Formula; Case; Method; Remark; Adatom binding energy Eb, free-atom reference (positive = bound) [eV]
single Re adatom on H-terminated Si(111) (one H per surface Si atom); including any reaction with the surface; HSE06+D3(BJ)//r2SCAN+rVV10; "the same calculation in r2SCAN+rVV10 missed its lab check; it reacts with the surface, and a lower structure may well be missing; the program warned about an electronic state"; 3.90